First-principles data

Within r²SCAN + one-dimensional multiphonon theory with HSE06 coupling, a vacancy of Te in ZnTe (F-43m) (net spin 0 μB at charge +2 and 1 μB at charge +1) (remark: one charge is never the lowest (negative U); one vibration describes it poorly; near or past the s-wave limit, so it only shows fast capture; such values missed their lab check badly, and real capture can be far faster) is found to have a σ_n (direct multiphonon, 300 K, q = +2) of 4.4e-12 cm².
In_4/β-Mo2N(001) (bare surface) (no reaction with the surface) was studied in DFT-PBEsol (remark: the same calculation in r2SCAN+rVV10 missed its lab check), where its heaped or upright minus flat-lying energy difference equals 0.71 eV.
A Ga atom (bonded to 4 O; 3.72 Å from the defect) at interstitial H (charge +1; as a hydroxyl; nearest metals Zn at 2.4 Å, Zn at 2.5 Å, Ga at 2.6 Å, Zn at 2.7 Å and Ga at 3.0 Å) in non-crystalline Ga-Zn oxide of metal composition Ga:Zn = 2:1 was studied in DFT-r2SCAN (remark: not checked against measurements; a learned potential made the glass; includes a lasting rearrangement of the glass; without the cell's charged background, about 0.2 eV higher per unit of positive charge; with the core hole its sign may differ), where its initial-state ΔBE(Ga 1s) vs. the Ga mean in the defect-free film equals -0.28 eV and its initial-state Ga 1s core-level binding energy shift relative to the same atom in the defect-free structure equals 0.13 eV.
Within DFT-PBEsol, diffusion of the F interstitial or interstitialcy along the Σ3 (111)[1-10] symmetric tilt grain boundary in rock-salt TiN (remark: not checked against measurements) is found to have a diffusion barrier along [1-10] of 2.38 eV, a diffusion barrier along [11-2] of 2.38 eV, a lowest-direction migration energy relative to bulk of 1.20 eV and a migration barrier in the easiest direction minus the bulk's, plus the segregation energy of -0.77 eV.
The recoil ejection of AlH from the surface of aluminum (111) (clean starting surface, added hydrogen coverage 3.6 nm⁻²) (3.645 eV center-of-mass recoil of AlH along the outward normal, with its Al atom 1.61 Å below the highest atom and 6 Al-Al bonds to the substrate, cell area 0.83 nm², T = 0 K, one trajectory) was studied in r²SCAN molecular dynamics, where its highest force resisting detachment of AlH from the surface equals 1.74 eV/Å, its outward normal displacement Δz of AlH at the force maximum equals 1.74 Å, its off-normal angle of the AlH trajectory as it gets clear of the surface equals 3 degrees, its lateral KE of the ejected AlH as it comes clear equals 0.00 eV, its internal kinetic energy of AlH at the moment of escape equals 0.01 eV and its kinetic energy E_k of the slab as the AlH comes free of the surface equals 0.23 eV.
Within HISS, arsenic substituting for selenium (AsSe) in zinc-blende SeZn (F-43m) (total spin moment of 0 μB in the +1 charge state and 1 μB in the 0 charge state) (remark: a lower electronic state was found; one vibration describes it poorly; such values missed their lab check) is found to have a Huang–Rhys factor in charge state +1, starting from the geometry of charge state 0 of 33, an effective harmonic phonon energy of the q = +1 potential energy curve in the +1/0 configuration coordinate diagram of 20 meV, a Huang–Rhys factor in charge state 0, starting from the geometry of charge state +1 of 130 and an effective harmonic phonon energy of the q = 0 potential energy curve in the +1/0 configuration coordinate diagram of 19 meV.
Chlorine substituting for phosphorus (ClP) in cubic InP (F-43m) (charge-neutral defect, Cl relaxed from the lattice site to an interstitial-like position next to a vacancy) was studied in DFT-r2SCAN (remark: rough, as an atom is too loosely held to be harmonic), where its longitudinal force constant between Cl and each of the 2 nearest In atoms neighboring it or its starting site equals 2.8 eV/Å² and its stretching constant k(Cl–In) for the 3rd–4th nearest In among atoms neighboring Cl or its starting site equals 0.6 eV/Å².
Within DFT-HSE06, a scandium–silicon defect pair (ScAl–SiAl) in w-AlN (ground-state configuration in each charge state) (remark: not checked against measurements) is found to have a formation energy relative to the unstrained crystal at -1.5% hydrostatic volume strain, charge +1, Fermi energy at the valence band edge of 70 meV, a formation energy relative to the unstrained crystal at +1.5% hydrostatic volume strain, charge +1, Fermi energy at the valence band edge of -67 meV, a change in defect formation energy at -2% biaxial strain in the (001) plane for charge state +1, with the Fermi level at the VBM of 50 meV, a change in defect formation energy at +2% biaxial strain in the (001) plane for charge state +1, with the Fermi level at the VBM of -54 meV, an E_form(ε = -1%) − E_form(ε = 0), uniaxial σ ∥ [100], q = +1, E_F = E_V, lowest-energy orientation of -5 meV and an E_form(ε = +1%) − E_form(ε = 0), uniaxial σ ∥ [100], q = +1, E_F = E_V, lowest-energy orientation of -24 meV.
Pb on Zn's site in wurtzite ZnO (P63mc) (net spin 0 μB at charge +2 and 1 μB at charge +1) was studied in DD-r²SCAN (remark: such values missed their lab check), where its spectral width of the emission at T = 0 K (e⁻ capture, initial q = +2) equals 0.48 eV.
Within DFT-PBEsol, Y,F-codoped polar orthorhombic HfO2 (Pca2₁) with Y on 3.12% of cation sites and F on 1.56% of anion sites (mechanically free, single Hf31YO63F SQS, monodomain, long axis as 1, polarization as 3, sign of P taken from the fluorite reference) (remark: not checked against measurements) is found to have a piezoelectric stress coefficient e33 of -1.31 C/m², a piezoelectric stress coefficient e31 of -1.51 C/m², a piezoelectric stress coefficient e32 of -1.38 C/m², a piezoelectric stress coefficient e15 of -0.23 C/m² and a piezoelectric stress coefficient e24 of 0.67 C/m².
Within rev-vdW-DF2, the reaction Al(CH2CHCH2)(N(CH3)2)2* → Al(CH2CHCH2)(N(CH3)2)* + N(CH3)2* on Al-terminated Ni2Al3(10-11) (remark: this method missed its lab check) is found to have an activation energy from the adsorbed reactant of 0.66 eV and a transition-state energy referenced to the vapor-phase reactant of -2.77 eV.
Sn(NMe2)4 adsorbed on fluorinated rutile TiO2(110), with 5.2 terminal F and 5.2 bridging F per nm² (adsorbed without dissociation, 0.87/nm²) was studied in r²SCAN+rVV10 (remark: not checked against measurements; the gap nearly closes, so it's sensitive to the cell and method; depends on the slab's thickness; the surface is metastable, as it has a lower form), where its E_ads (negative for stable adsorption) equals -1.72 eV.
Within DFT-r2SCAN, vacancy-mediated migration of osmium in Al3Nb (I4/mmm) (substitutional on the Al site, paired with an Al vacancy, chemical potentials limited by the elemental phases or spontaneous vacancy formation, competing compounds neglected) (remark: this method missed its lab check; diffusion in real samples may be far faster) is found to have a Q with thermal equilibrium vacancies (Nb-rich limit) of 2.85 eV and a Q with thermal equilibrium vacancies (Al-rich limit) of 3.49 eV.
Within LAK on r²SCAN geometries, a Ga atom (bonded to 5 O at 1.82 to 2.27 Å) in amorphous In-Ga-Zn oxide (In:Ga:Zn = 1:4:1) (defect-free, quenched sample 4) (remark: such values missed their lab check; a learned potential made the glass) is found to have a nuclear quadrupole coupling constant C_Q of ⁷¹Ga of -20.7 MHz.
Within DFT-r2SCAN, HfO2:Sr (Pca2₁, 6.25% cation-site substitution, 3.12% of O sites vacant for charge balance) ((001) layer under equibiaxial strain of -2%, one Hf30Sr2O62 special quasi-random cell, domain-wall-free polarization reversal through the tetragonal phase) (remark: not checked against measurements; the tetragonal structure is distorted) is found to have an energy barrier for polarization reversal of 78.5 meV per formula unit, a total energy change on polarization reversal with the dopant configuration frozen of 76.4 meV per formula unit and a P_s along c (ΔP/2) of 45.1 μC/cm².
The ligand transfer F* + AlCl(CH3)2 → Cl* + AlF(CH3)2, which hands Cl to a top Sc atom (originally bonded to 6 F) on ScF3(100) at its sixfold site (1.62 nm² cell) was studied in r²SCAN+rVV10 (remark: not checked against measurements), where its adsorption energy of the unreacted molecule (negative = exothermic) equals -2.36 eV, its E_rxn, isolated reactants to isolated products equals -0.17 eV, its reaction energy to the adsorbed products, referenced to the separated reactants, excluding desorption equals -2.74 eV and its desorption energy of the volatile product equals 2.56 eV.
A germanium–vacancy defect pair (GeZr–VO) in monoclinic O2Zr (P21/c) (charge -1, spin 1/2, on the O site with 3 Zr at a mean 2.09 Å, about C1 symmetry, nucleus: Zr with 6 O at 2.04 to 2.28 Å, 2.89 Å from the atom with the most spin) was studied in r²SCAN on HSE06 geometries, where its spin density integrated over the atom's Voronoi cell equals 0.170 electrons.
Within HISS, Ga on As's site near the interface of pseudomorphic In0.5Ga0.5As on InP(001) (1.0 Å into the In0.5Ga0.5As from interface 1, at a site bonded to 1 Ga + 3 In, Fermi level at the VBM of In0.5Ga0.5As, against α-Ga and grey As) (remark: one site in one model; a hybrid's energy for a metal is a doubtful reference; not checked against measurements) is found to have a formation energy, charge state -1 of 2.97 eV and a formation energy, charge state -2 of 3.98 eV.
Within LAK ΔSCF on r²SCAN geometries, an In atom (with a share of the trapped electrons; neighbours O at 2.19, 2.27, 2.28 and 2.29 Å; nearest metal Zn at 2.55 Å; 2.57 Å from the defect) at interstitial H (charge -1; as a hydroxyl; nearest metals In at 2.6 Å, Zn at 2.7 Å, In at 2.7 Å, Zn at 2.9 Å and Zn at 2.9 Å) in non-crystalline In-Zn oxide of metal composition In:Zn = 1:3 (remark: not checked against measurements; a learned potential made the glass; it may ionize in a larger cell; metals trap two of the electrons, and in HSE06 such forms are almost never as stable as charge +1; includes a lasting rearrangement of the glass; without the cell's charged background, about 0.2 eV higher per unit of positive charge) is found to have an In 3d core-level shift (CLS) from the mean In binding energy in the pristine film of -0.35 eV.
A C atom (in C2H5; bonded to 2 H and C, and to Ge of the surface) of reacted GaEt3 (split into C4H10ClGa (with Cl from the slab, on Cl) and C2H5 (on Ge)) on Si0.5Ge0.5(100)-(2×1), with one Cl on each dimer atom (coverage 0.82 per nm²) was studied in PBEsol ΔSCF on r²SCAN+rVV10 geometries (remark: not checked against measurements; one random arrangement of the alloy; other products may be lower), where its C 1s binding energy shift referenced to C bonded to 2 H, C and Ga in gaseous triethylgallium equals -0.14 eV.
The metal atom (of those within 4 Å) whose 1s level changes most at an O vacancy (charge +2) in amorphous In-Ga-Zn oxide (In:Ga:Zn = 1:3:6) was studied in LAK on r²SCAN geometries (remark: such values missed their lab check, which had only other elements; a learned potential made the glass; most sites include a lasting rearrangement of the glass), where its ¹¹⁵In NMR quadrupolar coupling magnitude abs(C_Q), averaged over 6 In sites equals 242 MHz, its min abs(C_Q) for ¹¹⁵In over 6 sites where that atom is In equals 122 MHz, its largest ¹¹⁵In NMR quadrupolar coupling magnitude C_Q among 6 sites where the atom in question is indium equals 308 MHz and its 1σ variation over 6 In sites in the unsigned ¹¹⁵In NMR quadrupolar coupling C_Q equals 64 MHz.
Within r²SCAN+rVV10, the ligand transfer F* + Zn(CH3)2 → CH3* + ZnF(CH3), which hands CH3 to a top Hf atom (originally bonded to 6 F) on HfF4(100) (1.52 nm² surface cell) is found to have a length of the C–Hf bond formed in the reaction, in the product geometry of 2.16 Å.
A boron–sodium defect pair (B_Si–Na_i) in low quartz (O2Si) (ground-state configuration in each charge state) was studied in DFT-HSE06 (remark: not checked against measurements), where its ε(+1/0) − E_v equals 1.13 eV, its rate of change with pressure of E_T − E_V for the (+1/0) level equals -69 meV/GPa and its pressure coefficient of E_C − ε(+1/0) equals 174 meV/GPa.
A Zn atom (neighbours O at 1.88, 1.89 and 2.02 Å; nearest metal Zn at 2.97 Å; 2.39 Å from the defect) at an O vacancy (charge +2; the missing O was bonded to 2 In and 2 Zn; nearest metals Zn at 2.4 Å, In at 2.6 Å, Zn at 2.6 Å, In at 2.7 Å and In at 3.3 Å) in amorphous In-Ga-Zn oxide (In:Ga:Zn = 5:1:3) was studied in HSE06 ΔSCF on r²SCAN geometries (remark: not checked against measurements; a learned potential made the glass; includes a lasting rearrangement of the glass; without the cell's charged background, about 0.2 eV higher per unit of positive charge), where its Zn 2p core-level shift (CLS) from the mean Zn binding energy in the pristine film equals 0.98 eV.
Within HSE06 ΔSCF on r²SCAN+rVV10 geometries, an N atom (bonded to 2 C and Sn; one of 2 alike) of intact adsorbed Sn(NMe2)4 on fluorinated monoclinic HfO2(-111) surface (18.3 F/nm²) (surface coverage 0.76 nm⁻²) (remark: not checked against measurements; the surface is metastable, as it has a lower form; a bond of the surface opens) is found to have a ΔE_B(N 1s) vs. gas-phase Sn[N(CH3)2]4 (N bonded to 2 C and Sn) of 2.29 eV.
Within harmonic transition-state theory on r²SCAN+rVV10//rev-vdW-DF2, the dissociation of adsorbed (CH3)2NNH2 into adsorbed CH3N(CH2)NH2 and H on Cl-precovered Ru(0001) (5.9 Cl atoms per nm²) (surface cell area 1.02 nm²) (remark: the same calculation in rev-vdW-DF2 missed its lab check on clean surfaces' barriers; any barrier to entering the layer is left out; may be too fast, as any rise to the separated fragments isn't counted) is found to have a log10 of the reactive sticking coefficient at 300 °C, neglecting site blocking by the layer of 0.0.
the dissociation of adsorbed CH2CNH into adsorbed CHCNH and H on Pt(111) was studied in harmonic transition-state theory on RPBE//rev-vdW-DF2, where its log10 k_f(200 °C) in s⁻¹ equals 8.3, its log10 k_f(300 °C) in s⁻¹ equals 9.3, its log10 k_f(400 °C) in s⁻¹ equals 9.9, its log10 of the site-normalized backward rate constant in s⁻¹ at unit coverages, 300 °C equals 6.2 and its log10 of the reaction probability per incident gas molecule at 300 °C equals -2.1.
Within HSE06 on r²SCAN geometries, an In atom (bonded to 6 O; 3.49 Å from the defect) at interstitial H (charge +1; as a hydroxyl; nearest metals In at 2.5 Å, In at 2.7 Å, In at 2.9 Å, In at 3.2 Å and In at 3.3 Å) in amorphous In-Ga oxide (In:Ga = 3:1) (remark: such values missed their lab check, which had only other elements; a learned potential made the glass) is found to have a ¹¹⁵In nuclear quadrupole coupling constant (C_Q) of 196 MHz.
Within ωB97M-V/SMD//B3LYP-D4, cleavage of the Si–O bond of a Si(OH)2-O unit in the ring cluster Si(OH)2O(SiH2O)4 (modelling SiO2) by H3PO4 in aqueous solution (associative pathway, 3 additional explicit waters, etchant concentration 1 mol/L) (remark: this method missed its lab check) is found to have an electronic energy of INT1 (adduct) relative to the isolated reactants of -27.3 kJ mol⁻¹.
The band of the N-H stretch of NH bonded to two Si (2 modes per cell) at the reacting site before the step N-H* + Hf(NMe2)4 → N-Hf(NMe2)3* + HNMe2 on β-Si3N4(10-10) with 4.5 NH2 and 4.5 NH per nm² (1.3 nm² cell) was studied in r²SCAN+rVV10 (remark: such values missed their lab check in r2SCAN+rVV10), where its harmonic vibrational frequency (intensity-weighted average) equals 3524 cm⁻¹, its Morse-estimated fundamental ν_01 equals 3365 cm⁻¹ and its harmonic frequency with H replaced by D equals 2574 cm⁻¹.
Within optB88-vdW//rev-vdW-DF2, the surface reaction H2* + O* → OH* + H* on the Si-terminated Mo5Si3(110) surface (remark: not checked against measurements) is found to have a reaction energy E_rxn, non-interacting separate adsorbates of -0.24 eV.
The reaction HBr(g) → Br(surface) + 1/2 H2(g) on C54-type TiSi2(001), clean and reconstructed, after Br adsorption at 11.5 nm⁻² (1.57 nm² surface cell) was studied in RPBE//r²SCAN+rVV10 (remark: not checked against measurements; a rebuilt layer, which a real surface needn't reach), where its cumulative average reaction energy up to this coverage, starting from zero equals -0.80 eV.